Calculated properties

At the ωB97M-V/SMD//B3LYP-D4 level, the aqueous cleavage of the Si-O bond of SiH-O at a corner of the cage Si4O6, whose other corners bear H (a cluster model of hydrogen silsesquioxane) by water (helped by H3PO4) (3 further explicit waters, etchant at 1 mol/L, associative path) (remark: this method missed its lab check) shows a relative Gibbs energy of the adduct INT2 (25 °C, separated reactants as zero) of 39.8 kJ/mol.

At the ωB97M-V/SMD//B3LYP-D4 level, the aqueous reaction Si(NHSiH3)2(OH)-NHSiH3 + HF2⁻ (Si–N scission, SiN_x cluster model) (associative attack at 1 molar etchant, with 3 more water molecules included explicitly) (remark: this method missed its lab check) shows a relative Gibbs energy of the adduct INT2 (25 °C, separated reactants as zero) of -2.5 kJ/mol and a Gibbs energy ΔG at 25 °C of the third intermediate (an adduct) referenced to infinitely separated reactants of -5.1 kJ/mol.